With Slack's formula on r2SCAN+rVV10's elastic constants, we obtain for Cs$_4$CdP$_2$ [R-3m] a lattice thermal conductivity estimated with the Slack equation at 300 K of 0.4 W m⁻¹ K⁻¹.

With Slack's formula on r2SCAN+rVV10's elastic constants, we obtain for RbKTe2 [P63/mmc] a lattice thermal conductivity estimated with the Slack equation at 300 K of 0.6 W m⁻¹ K⁻¹.